First-principles data

Q: What does r2SCAN give for the (111) surface of Ir3Zn5 [Cmmm]?
A: The work function Φ is 4.4 eV.